Computed values

1. LaPdAu$_4$ in F$\bar{4}$3m: r2SCAN CIE 1976 lightness 78, colour parameter a* 2, CIE b* 1, colour coordinate C* (CIELAB) 2
2. Y3HfAl8 in R3m: r2SCAN shear modulus 77.4 GPa, modulus of elasticity in tension 182 GPa, Poisson's ratio ν 0.18, density 4.73 g/cm^3, bulk modulus −V(∂P/∂V) 94.4 GPa, universal anisotropy 0.05
3. CaPbCr2O8 in P-3m1: r2SCAN formation energy per atom -2.09 eV atom⁻¹
4. CaPtAuIn$_2$ in P4/nmm: r2SCAN unscreened free-electron (Drude) plasma energy 5.26 eV, minimum unscreened plasma energy over polarizations 4.08 eV, ħω of the lowest plasmon 10.18 eV, plasmonic FOM (−Re ε/Im ε) at 633 nm 1.3, solar absorptance at zero transmittance 28 %, visible light transmittance of a 10 nm film 38 %